DFT results

Task: estimate the DFT-r2SCAN result for SrGaGe (Imm2).
Answer: volume-normalised absorption cross-section of a small spherical particle in water over 400–700 nm 13 μm²/μm³ and volume-normalised absorption cross-section of a small spherical particle in water over 700–1350 nm 11 μm²/μm³

Task: estimate the DFT-r2SCAN result for tetragonal Y2Ni3RuGe4 (P-4m2, No. 115).
Answer: Bader partial charge averaged over Y sites 1.75 e, Bader partial charge averaged over Ni sites -0.53 e, Bader partial charge averaged over Ru sites -0.66 e and Bader partial charge averaged over Ge sites -0.31 e

Q: What does DFT-r2SCAN give for hexagonal Zr4C2AsS (P-6m2, No. 187)?
A: The orbital-resolved DOS at E_F for Zr 4d (eV⁻¹ per Zr atom) is 0.58, the orbital-resolved DOS at E_F for C 2p (eV⁻¹ per C atom) is 0.073, the orbital-resolved DOS at E_F for As 4s (eV⁻¹ per As atom) is 0.009, the orbital-resolved DOS at E_F for As 4p (eV⁻¹ per As atom) is 0.29 and the orbital-resolved DOS at E_F for S 3p (eV⁻¹ per S atom) is 0.056.

Task: estimate the DFT-r2SCAN result for tetragonal Ba2Sr8Mg (P4/mmm, No. 123).
Answer: average volume of barium atoms by Bader partitioning 51.7 Å³, average volume of strontium atoms by Bader partitioning 54.1 Å³ and average volume of magnesium atoms by Bader partitioning 81.1 Å³

Task: estimate the r2SCAN+rVV10 result for rhombohedral TlCaTeBr (R3m, No. 160).
Answer: E(VB) − E(VB−1) 0.10 eV

Q: What does DFT-r2SCAN give for La2(HPO3)3 (Pnma)?
A: The Bader partial charge averaged over La sites is 2.33 e, the Bader partial charge averaged over H sites is -0.59 e, the Bader partial charge averaged over P sites is 3.66 e and the Bader partial charge averaged over O sites is -1.54 e.

Task: estimate the DFT-HSE06 result for triclinic K4SnSb2F14 (P-1, No. 2).
Answer: calculated VBM–CBM gap 5.7 eV

Q: What does DFT-r2SCAN give for tetragonal SrYS2 (P4/mmm, No. 123)?
A: The ε_1 at 633 nm is -0.90 and the optical dielectric constant (imaginary part, 633 nm) is 1.3.

Task: estimate the r2SCAN+rVV10 result for monoclinic TaF5 (tantalum pentafluoride) (C2/m, No. 12).
Answer: number of electrons in occupied 5d states per Ta atom 2.0, occupied Ta 5d band centre relative to the VBM -2.90 eV, number of electrons in occupied 2p states per F atom 5.5 and occupied F 2p band centre relative to the VBM -1.52 eV

Q: What does r2SCAN+rVV10 shifted to the HSE06 gap give for Rb4AuICl2 (P2/m)?
A: The refractive index n for 589 nm light polarised normal to (001) is 1.81, the real part of the refractive index for E ∥ a at 589 nm is 1.82 and the refractive index n_b at 589 nm is 1.83.

Task: estimate the r2SCAN+U result for Sr3Ti2NbO9 (P-3m1).
Answer: ε_2^inter(3 eV) 0.01 and ε_2^inter(5 eV) 5.0

Task: estimate the DFT-r2SCAN result for orthorhombic La3Cu2Zn3 (Cmcm, No. 63).
Answer: hyperbolic bandwidth 0.00 eV and mean ε2 over 800–2500 nm (interband only, no Drude term) 51

Task: estimate the DFT-r2SCAN result for tetragonal PaFeAsN (P4/nmm, No. 129).
Answer: average volume of protactinium atoms by Bader partitioning 17.4 Å³, average volume of iron atoms by Bader partitioning 12.9 Å³, average volume of arsenic atoms by Bader partitioning 21.9 Å³ and average volume of nitrogen atoms by Bader partitioning 11.1 Å³

Task: estimate the DFT-r2SCAN result for trigonal Ti3N2 (P-3m1, No. 164).
Answer: orbital-resolved DOS at E_F for Ti 3d (eV⁻¹ per Ti atom) 0.99 and orbital-resolved DOS at E_F for N 2p (eV⁻¹ per N atom) 0.11

Task: estimate the r2SCAN+rVV10 shifted to the HSE06 gap result for triclinic C18H16Cl2N2O2 (P-1, No. 2).
Answer: static refractive index n(0) 1.76, optical dielectric constant 3.11, n(589 nm) 1.80, long-wavelength refractive-index anisotropy 0.240, birefringence (λ = 589 nm) 0.269 and V_d 27

Q: What does DFT-r2SCAN give for CaMg3Ag (Cmmm)?
A: The ε_2^inter(3 eV) is 3.7 and the ε_2^inter(5 eV) is 2.2.

Q: What does r2SCAN+rVV10 give for C19H12Cl2N2O4 (P-1)?
A: The average volume of carbon atoms by Bader partitioning is 10.1 Å³, the average volume of hydrogen atoms by Bader partitioning is 5.8 Å³, the average volume of oxygen atoms by Bader partitioning is 16.1 Å³, the average volume of nitrogen atoms by Bader partitioning is 11.3 Å³ and the average volume of chlorine atoms by Bader partitioning is 30.4 Å³.

Task: estimate the r2SCAN+rVV10 result for monoclinic C8H7ClN2 (C2/c, No. 15).
Answer: energy above hull (E_hull) 330 meV/atom, cohesive energy (E_coh) 4.93 eV atom⁻¹ and D_calc 1.45 g/cm^3

Q: What does DFT-r2SCAN give for Hf4NiZn3 (P4/mmm)?
A: The magnitude of the Ni spin magnetic moment with spin-orbit coupling is 0.48 μB.

Q: What does DFT-r2SCAN give for orthorhombic GdCo2In (Pmma, No. 51)?
A: The average volume of gadolinium atoms by Bader partitioning is 18.5 Å³, the average volume of cobalt atoms by Bader partitioning is 14.4 Å³ and the average volume of indium atoms by Bader partitioning is 26.4 Å³.

Task: estimate the DFT-r2SCAN result for tetragonal Ti8FeAu3 (P4/mmm, No. 123).
Answer: resistivity–mean free path product along the worst axis 45.8 ×10⁻¹⁶ Ω m²

Q: What does r2SCAN+rVV10 give for trigonal Cm2PoS2 (P-3m1, No. 164)?
A: The ΔE_f is -1.9 eV atom⁻¹.

Q: What does DFT-r2SCAN give for tetragonal VPdAu6 (P4/mmm, No. 123)?
A: The max. atomic-sphere spin moment m_s is 2.56 μB.

Task: estimate the DFT-r2SCAN result for Sr3Ir4Si4 (Immm).
Answer: ε_1 at 633 nm -1.4 and optical dielectric constant (imaginary part, 633 nm) 18

Task: estimate the DFT-r2SCAN result for Sr4Pt2Cu (R-3m).
Answer: minimum Sr–Pt interatomic distance 3.17 Å and minimum Sr–Cu interatomic distance 3.19 Å

Q: What does DFT-r2SCAN give for orthorhombic LaGa3Ge (Cmcm, No. 63)?
A: The volume is 21 Å^3/atom.

Q: What does DFT-r2SCAN give for monoclinic LaFeGa (C2/m, No. 12)?
A: The elastic tensor component C44 is 32.2 GPa, the elastic tensor component C55 is 24.0 GPa, the elastic tensor component C66 is 50.6 GPa, the elastic tensor component C15 is 18.3 GPa, the elastic tensor component C25 is 10.9 GPa and the elastic tensor component C35 is -18.2 GPa.

Task: estimate the DFT-r2SCAN result for orthorhombic Li3Pd2Sn (Fddd, No. 70).
Answer: g(E_F) 0.25 per eV per atom

Task: estimate the r2SCAN+rVV10 result for orthorhombic Ba4Sb2SiS11 (Cmc21, No. 36).
Answer: energy above hull (E_hull) 0.0 meV/atom, cohesive energy (E_coh) 4.39 eV atom⁻¹, D_calc 4.15 g/cm^3 and formation energy E_f calculated with spin–orbit coupling (SOC) -1.434 eV atom⁻¹

Q: What does DFT-r2SCAN give for rhombohedral LaPd2Zn (R-3m, No. 166)?
A: The ε_2^inter(0.5 eV) is 48, the ε_2^inter(0.75 eV) is 51, the ε_2^inter(1 eV) is 33, the ε_2^inter(1.25 eV) is 25, the ε_2^inter(1.5 eV) is 18 and the ε_2^inter(2 eV) is 10.

Task: estimate the r2SCAN+U result for triclinic Ca5Cu2Rh2O12 (P1, No. 1).
Answer: minimum Rh–O interatomic distance 1.87 Å, minimum Cu–O interatomic distance 1.94 Å and minimum Ca–O interatomic distance 2.29 Å

Q: What does DFT-r2SCAN give for orthorhombic Ti3Ga2Al3 (Pmmm, No. 47)?
A: The volume-normalised absorption cross-section of a small spherical particle in water over 400–700 nm is 14 μm²/μm³ and the volume-normalised absorption cross-section of a small spherical particle in water over 700–1350 nm is 5.4 μm²/μm³.